Computed values

SrCaY2Au4Zn4 [C2/m] by DFT (r2SCAN) (remark: without LO-TO splitting) => highest-frequency Γ mode without LO–TO splitting 188 cm^-1
hexagonal MoRe2S4Se2 [No. 187] by optB86b-vdW => net magnetization 0.00 μB per atom